We ran r²SCAN+rVV10 on K2LiCoH6 [P-3m1] and found that its energy of formation is -0.39 eV per atom.